Computed values

r2SCAN+rVV10 run on 2H-CdI2(10-13) surface finished: surface energy = 0.2 J/m2